Simulation summary

Q: What does r2SCAN+U give for TbCrTeO6 in P-31c?
A: The bulk modulus B0 is 164 GPa.